Simulation summary

At the PBEsol against the same mixture level, lithium zinc germanide (Li2ZnGe3) (Pna21) (compare: mixture) shows an energy above the competing phase assemblage at the GGA-PBEsol level of 10 meV per atom.
According to Boltzmann equation in PET-MAD, on a structure that the potential relaxed and DFT didn't, YAsO4 (yttrium arsenate) (I41/a) (temperature: 300, grain: 20) has a MLIP-BTE ⟨κ_lat⟩ at 300 K of 11.60 W/mK, a lattice thermal conductivity along the most conductive direction at 300 K from the Boltzmann transport equation with a machine-learned potential of 13.42 W/mK, a lowest directional lattice thermal conductivity at 300 K from the Boltzmann transport equation with a machine-learning interatomic potential of 7.97 W/mK, a ratio of κL along the most conductive direction to that along the least conductive at 300 K (Boltzmann transport, ML interatomic potential) of 1.68, a κL,avg (300 K, isotopically pure, BTE, MLIP) of 11.61 W/mK and a MLIP-BTE average phonon linewidth normalized by frequency at 300 K of 1.1 %.